{"compound": "methylated amorphous SiO2 with 2.8 Si-CH3/nm² and 1.4 OH/nm² (model of SiOCH)", "system": "reaction OH* + PhSH → SPh* + H2O (PhSH = benzenethiol), 1.45 nm² surface unit cell, gas-phase pressure of 10 Pa", "method": "transition-state theory on optB88-vdW//r2SCAN+rVV10", "remark": "not checked against measurements; one patch of a glass that a learned potential made; the slab may have a lower form", "Arrhenius activation energy of desorption of the gaseous product (250 °C) [eV]": 0.28, "log10 of the rate constant of desorption of the gaseous product in s⁻¹ (250 °C)": 11.7}